DD-PBE0 on HSE06 geometries run on monoclinic ZrO2 (space group P21/c), Nb on Zr's site next to a vacancy of O, charge -2, spin 1/2, on the O site with 4 Zr at a mean 2.21 Å, about C1 symmetry, nucleus: Zr with 6 O at 2.08 to 2.26 Å, 3.2 Å from the atom with the most spin finished: net spin on the atom (in its Voronoi cell) = -0.007 electrons
RPBE at r2SCAN's lattice run on GaAs, Ga-site Si adjacent to Ga-site Cu (Si_{Ga}–Cu_{Ga}), charge -1, Cs symmetry, local vibrational mode: the highest of 3 finished: harmonic wavenumber (64-site cell, one k-point) = 383 cm-1
rev-vdW-DF2 with spin-orbit coupling run on 6-layer WSe2 film with stacking AbA BcB AbA CaC BcB CaC, lettered from the bottom, stacking listed bottom to top, anions in uppercase (remark: not checked against measurements) finished: share of the valence band maximum on layer 6 from the bottom = 0.00 %, conduction band minimum relative to the vacuum above (at 0.56 of the way from Γ to K) = -4.131 eV, share of the conduction band minimum on layer 1 from the bottom = 1 %, share of the conduction band minimum on layer 2 from the bottom = 3 %, share of the conduction band minimum on layer 3 from the bottom = 12 %, share of the conduction band minimum on layer 4 from the bottom = 30 %
optB88-vdW//rev-vdW-DF2 run on Al(iPr-amd)(CH3)* → Al(CH3)* + iPr-amd* over Al-terminated NiAl(100), iPr-amd: N,N'-diisopropylacetamidinate (remark: the same calculation in rev-vdW-DF2 missed its lab check; DFT didn't follow the whole path) finished: activation barrier from the adsorbed reactant = 0.98 eV
RPBE//r2SCAN+rVV10 run on β-phase Si3N4 (0001) surface functionalized with NH2 at 6.0 groups/nm² and NH at 6.0 groups/nm², etch step (*N)SnF3 + HF(g) → *NH + SnF4(g) (HF breaking the last Sn-N back bond; once the site has reacted with 2 HF; Sn in place of the reacting Si atom; the site also has a dative bond to *NH; the site also has a dative bond to *NH2), periodic slab with a lateral area of 1.50 nm² (remark: not checked against measurements) finished: adsorption energy before reaction (negative if bound) = -0.56 eV
transition-state theory on r2SCAN+rVV10 run on Ge0.875Sn0.125(001) 2×1 surface with spectator H adatoms away from the reaction site, its in-plane lattice fixed to that of Ge (−1.9% strain), reaction SiH2Cl2(g) → SiH2Cl* + Cl* (dissociative adsorption) at the two atoms of one dimer (bare Ge and bare Ge), 2.56 nm² slab cell (remark: this method missed its lab check on barriers; one random arrangement of the alloy) finished: log10 of the rate of crossing the barrier in s⁻¹ (from the gas at 1 Torr, per free site, 300 °C) = 0.3, log10 of the rate of crossing the barrier in s⁻¹ (from the gas at 1 Torr, per free site, 400 °C) = 0.4, log10 of the rate of crossing the barrier in s⁻¹ (from the gas at 1 Torr, per free site, 500 °C) = 0.6, log10 of the rate constant of crossing the barrier in s⁻¹ (from the adsorbed state, 300 °C) = 7.6, log10 of the rate constant of crossing the barrier in s⁻¹ (from the adsorbed state, 400 °C) = 8.2, log10 of the rate constant of crossing the barrier in s⁻¹ (from the adsorbed state, 500 °C) = 8.6
RPBE//r2SCAN+rVV10 run on amorphous Si2N2O with 1.7 NH2, 3.4 OH and 3.4 NH per nm², after adsorbing 5.1 HCl per nm², removal of one surface atom as NH3(g), 1.18 nm² cell (remark: not checked against measurements; a rebuilt layer, which a real surface needn't reach; an upper bound; one patch of a glass that a learned potential made; the starting surface has a lower form) finished: removal energy (at the easiest site found, with any ligands taken from the surface) = 1.44 eV
HSE06 ΔSCF on r2SCAN+rVV10 geometries run on GaN(0001), with OH on three in four of the top Ga atoms and H2O on the rest, In atom (in C2H6In; bonded to 2 C, and to 2 O of the surface) of the adsorbed product of the step O-H* + InMe3 → O-InMe2* + CH4, coverage 0.95 per nm² (remark: not checked against measurements; the slab has an unscreened polarization field; the surface is metastable, as it has a lower form; the product may have lower forms) finished: core-level In 3d5/2 binding-energy shift (relative to In bonded to 3 C in gaseous InMe3) = -0.86 eV
PBEsol on HSE06 geometries run on AlN, Al-site Ni (Ni_{Al}), charge +1, spin 1, about C3v symmetry, nucleus: Al with 4 N at 1.89 Å, 5.03 Å from the atom with the most spin (remark: may be spin-contaminated) finished: quadrupole coupling eQVzz/h of ²⁷Al = 0.62 MHz, net spin on the atom (in its Voronoi cell) = 0.001 electrons
ωB97X-D3(BJ) run on reactant complex of the gas-phase protolysis Si(CH3)2(N(CH3)2)(OCH3) + CH3OH → Si(CH3)(N(CH3)2)(OCH3)2 + CH4, S = 0 finished: entropy at 298 K and 1 bar relative to the separated reactants = -155.0 J/(mol K), total Hirshfeld charge on the first reactant's atoms = 0.06 e
r2SCAN meta-GGA run on NbB2 (space group P6/mmm), Na on Nb's site (remark: not checked against measurements; the ideal crystal is unstable in this method) finished: solution energy (against bulk Na and bulk Nb) = 1.62 eV
dielectric-dependent r2SCAN hybrid on r2SCAN geometries run on cubic SiC (space group F-43m), interstitial H at the core of the 30° Shockley partial dislocation with C core atoms, Burgers vector 1/6⟨112⟩, line along ⟨110⟩, glide plane (111), core structure: glide set, with its core atoms paired along the line, one defect per 12.3 Å of line (remark: the same calculation in r2SCAN missed its lab check in Si; the core shifts or is rebuilt, so it depends on the defects' spacing) finished: binding energy to the dislocation (positive if they attract, Fermi level at mid-gap, charge 0 at the core and +1 in the bulk) = 2.34 eV
r2SCAN on HSE06 geometries run on GaP, Ga vacancy defect adjacent to P-site N (Vac_{Ga}–N_{P}), charge state -1, S = 1, approximately C_3v symmetry finished: net spin on all the Ga atoms = 0.15 electrons, net spin on all the N atoms = 0.01 electrons, net spin on all the P atoms = 1.84 electrons
ωB97X-D3(BJ) run on an intermediate of the gas-phase ligand exchange Ir(hfac)(CO)2 + Si2H6 → IrH(CO)2 + CF3C(O)CHC(CF3)OSiH2SiH3, singlet, whose only reacting bonds are the old Ir-O and the new Ir-H; hfac: hexafluoroacetylacetonate finished: Si-O distance (bond that the reaction forms) = 3.13 Å, Si-O Mayer bond order (bond that the reaction forms) = 0.04
r2SCAN meta-GGA run on C-type La2O3, O-site F (F_{O}) finished: Bader charge of the F atom (defect charge +1) = -0.84 e
r2SCAN meta-GGA run on amorphous In2O3, In atom (bonded to 5 O at 2.07 to 2.26 Å), defect-free, quenched sample 5 (remark: such values missed their lab check, which had only other elements; a learned potential made the glass) finished: quadrupole coupling C_Q of ¹¹⁵In = 274 MHz, field-gradient asymmetry η = 0.76
harmonic transition-state theory on RPBE//rev-vdW-DF2 run on surface step Al(CH3CH(CH2)CH3)Br* → AlBr* + CH3CH(CH2)CH3* on ZrAl3(110) (D023 structure, Al-terminated) finished: log10 of the forward rate constant in s⁻¹ (200 °C) = 7.1, log10 of the forward rate constant in s⁻¹ (300 °C) = 8.0, log10 of the forward rate constant in s⁻¹ (400 °C) = 8.6, log10 of the backward rate constant in s⁻¹ (300 °C, per site at unit coverages) = 10.4
HISS run on N on O's site near the interface of SiO2 on Si(001), 0.5 Å into the amorphous SiO2 from interface 2, at a site bonded to 2 Si, Fermi level at the VBM of Si, against N2 molecules and O2 molecules (remark: one site in one model; includes a wider rearrangement of the stack; not checked against measurements) finished: formation energy (charge +1) = 5.48 eV
PBE0-D3(BJ)/SMD//B3LYP-D4 run on the aqueous cleavage of the Ge-O bond of Ge(OH)3-OGe(OH)3 (a cluster model of GeO2) by water, no further explicit waters, etchant at 1 mol/L, direct path with no adduct (remark: this method missed its lab check; the change with temperature is unreliable) finished: log10 of the Eyring rate per bond in s⁻¹ (80 °C, in pure water) = -2.9, log10 of the Eyring rate per bond in s⁻¹ (160 °C, in pure water) = -1.0
HSE06 hybrid DFT run on zircon (ZrSiO4), Zr-site Y adjacent to Si-site P (Y_{Zr}–P_{Si}), charge +1, spin 1/2, about Cs symmetry, nucleus: O with 1 Si at 1.59 Å, 1 Zr at 2.14 Å and 1 Y at 2.35 Å, 2.52 Å from the atom with the most spin finished: principal ¹⁷O hyperfine value (smallest in size) = 3.69 MHz, principal ¹⁷O hyperfine value (middle in size) = 4.24 MHz, principal ¹⁷O hyperfine value (largest in size) = -11.3 MHz, core-polarization part of the isotropic ¹⁷O hyperfine coupling = 4.22 MHz
r2SCAN meta-GGA run on oxygen interstitial close to the amorphous Al2O3/amorphous InGaZnO4 interface, within amorphous Al2O3, 0.9 Å off interface 2, attached to 2 O in charge state q = +2, to 3 Al in charge state q = -2 (remark: one site in one model; the glass itself may hold the carrier; not converged with the cell's size; its depth differs with its charge; the same calculation in HSE06 missed its lab check) finished: transition level above valence band of amorphous InGaZnO4 (+1/0) = 0.47 eV
r2SCAN meta-GGA run on cubic W (space group Pm-3n), vacancy-trapped carbon, the lowest of the inequivalent W sites, C next to 6 W, including the vacancy's formation, C taken from diamond (remark: not checked against measurements) finished: solution energy (without zero-point energy) = 3.89 eV
BEEF-vdW on rev-vdW-DF2 geometries run on adsorbate-free rutile-type GeO2(110), ordered monolayer of C6H6O (R-OH → RO* + H*, R = phenyl, H* on a surface anion), 4.2 molecules/nm², 3 per cell (remark: not checked against measurements; sensitive to the slab's thickness; protons moved, so the layer isn't quite the equation's product) finished: reaction energy per molecule (from the uncoated surface and the gas, negative if favourable) = -0.93 eV
HSE06 on r2SCAN geometries run on additional Cu atom in phosphosilicate glass (PSG) containing one P atom for every eight Si atoms, q = 0, mean over supercells (remark: not checked against measurements; the glass is a bond-switching model) finished: barrier to migrate 10 Å from its lowest site = 1.01 eV
PBEsol ΔSCF on r2SCAN+rVV10 geometries run on α-cristobalite SiO2(101) with 4.9 Q³ silanols/nm², surface O atom (bonded to Si, and to V of the adsorbate; 0.3 Å below the adsorbate-free surface's top heavy atom) beside the adsorbed product of the step O-VCl3* + NH3 → O-VCl2(NH2)* + HCl (earlier: VCl4 binds at O-H and loses Cl as HCl), adsorbed at an areal density of 0.61/nm² (remark: its lab check passed, but had no case like this; the product may have lower forms) finished: core-level O 1s binding energy (from the vacuum level of the adsorbate-free surface, calibrated to one measured line) = 537.38 eV, core-level O 1s binding-energy shift (relative to the substrate's own line) = -0.56 eV
GGA-PBEsol run on cubic ZrN (space group Fm-3m), randomly distributed substitutional W on Zr sites, Zr-site fraction 24%, overall site fraction 12.0/100 finished: density = 9.35 g/cm³, volume change from the perfect crystal with as many sites (uncertain by 0.5 points or more) = -4.2 %
r2SCAN+rVV10 run on shorted parallel-plate capacitor made of (0001)-oriented WZ Zn0.67Mg0.33O and (111)-oriented, nitrogen-terminated ZrN electrodes, t = 8 cation layers, ordered zigzag chains of minority cations, ZrN (B1) strained to film, monodomain, abrupt interfaces, layers numbered along +P (remark: not checked against measurements; an electrode reconstructed) finished: out-of-plane polar cation-anion offset in cation plane 1 = 0.58 Å, out-of-plane polar cation-anion offset in cation plane 2 = 0.60 Å, out-of-plane polar cation-anion offset in cation plane 3 = 0.59 Å, out-of-plane polar cation-anion offset in cation plane 4 = 0.59 Å, out-of-plane polar cation-anion offset in cation plane 5 = 0.59 Å, out-of-plane polar cation-anion offset in cation plane 6 = 0.59 Å
r2SCAN + transition-state theory run on amorphous indium zinc oxide (In:Zn = 1:2 in atomic ratio) with interstitial hydrogen, structure 4, 156 atoms per cell (remark: a learned potential made the glass; not checked against measurements) finished: ratio of the proton's diffusivity to the deuteron's (at 100 °C) = 1.4, ratio of the proton's diffusivity to the deuteron's (at 200 °C) = 1.3
optB88-vdW//rev-vdW-DF2 run on HCOOH* → CHOH* + O* on Ru(0001) precovered with 1.3 dmpd nm⁻², 1.59 nm² cell, dmpd: 2,4-dimethylpentadienyl (remark: the same calculation in rev-vdW-DF2 missed its lab check on clean surfaces' barriers) finished: activation barrier from the adsorbed reactant = 0.68 eV
ωB97M-V//ωB97X-D3(BJ) (ωB97X-V for some structures) run on the gas-phase insertion W(CH3)6 + SiCl2 → W(SiCl2CH3)(CH3)5 finished: Eckart tunneling factor at the highest transition state (100 °C) = 1, Eckart tunneling factor at the highest transition state (200 °C) = 1, Eckart tunneling factor at the highest transition state (300 °C) = 1, Eckart tunneling factor at the highest transition state (400 °C) = 1
DD-r2SCAN run on MgO, interstitial O (O_{i}), total spin moment of 1 μB in the -1 charge state and 0 μB in the -2 charge state (remark: one charge is never the lowest (negative U)) finished: mass-weighted displacement ΔQ between the charge states (-1/-2) = 4.98 amu^½ Å, largest displacement of an atom between the charge states (-1/-2) = 0.87 Å
r2SCAN meta-GGA run on magnesium-doped Hf0.5Zr0.5O2 in the polar Pca2_1 phase, Mg on 6.25% of cation sites with compensating V_O on 3.12% of O sites, εxx = εyy = 0% referred to the polar phase's (001) plane, this phase's own lowest-energy orientation, one SQS realization, Hf15Zr15Mg2O62 (remark: not checked against measurements) finished: shortest edge of the pseudocubic cell = 5.056 Å, middle edge of the pseudocubic cell = 5.091 Å, longest edge of the pseudocubic cell = 5.236 Å